DFT results

We ran r2SCAN on r2SCAN+rVV10 geometries on a surface Si atom (bonded to 3 Si, and to Mo of the adsorbate; 0.3 Å below the adsorbate-free surface's top heavy atom) beside the adsorbed product of the step MoO2Cl2 → MoO2Cl* + Cl* on bare Si(100) slab with p(2×2) dimer buckling (adsorbed at a surface density of 0.85 × 10¹⁴ per cm²) (remark: the product may have lower forms) and found that its net Bader charge of the silicon atom in the ground state is 0.06 e. When a Si atom (in a molecule with no bond to the surface; bonded to 3 Cl and Si; one of 2 alike) of intact adsorbed Si2Cl6 on amorphous SiO2 surface with OH at an areal density of 4.1 nm⁻² (adsorbed at a surface density of 0.69 × 10¹⁴ per cm²) is calculated with r2SCAN on r2SCAN+rVV10 geometries (remark: one small patch, and a learned potential made the glass; the surface is metastable, as it has a lower form), the net Bader charge of the silicon atom in the ground state is 2.26 e, the Q_Bader of Si (final state, incl. core-hole charge) is 1.40 e, the gain in QTAIM electron population of the adsorbate due to the core hole (exaggerates the charge transfer) is 0.05 and the range of initial-state Si 2p3/2 core-level shifts among like atoms (max − min) is 0.11 eV. When a surface Si atom (bonded to 3 N, and to O of the adsorbate; 0.2 Å below the adsorbate-free surface's top heavy atom) beside intact adsorbed acetic acid on clean (0001) surface of β-Si3N4 (adsorbed at a surface density of 0.67 × 10¹⁴ per cm²) is calculated with r2SCAN on r2SCAN+rVV10 geometries (remark: the surface is metastable, as it has a lower form; at best metastable, as a reacted form is lower), the net Bader charge of the silicon atom in the ground state is 3.10 e and the Q_Bader of Si (final state, incl. core-hole charge) is 3.10 e.